Simulation summary

Q: What does hybrid DFT (HSE06) give for a substitutional platinum impurity at the aluminum site (Pt<sub>Al</sub>) in wurtzite AlN (charge +2, spin 1/2, about Cs symmetry, nucleus: N with 4 Al at 1.86 to 1.91 Å, 4.78 Å from the atom with the most spin, mean of 2 alike)?
A: The isotropic ¹⁴N hfcc is 2.58 MHz, the axial part b of the ¹⁴N hyperfine interaction (A∥ = a<sub>iso</sub> + 2b) is 1.08 MHz, the ¹⁴N quadrupole coupling constant e²qQ/h is 0.06 MHz, the ∫(ρ↑ − ρ↓) dV over the atom's Voronoi cell is 0.019 electrons, the s contribution to the site's PAW-sphere spin magnetisation is 0.001 electrons and the integrated p spin density inside the atomic PAW sphere is 0.013 electrons.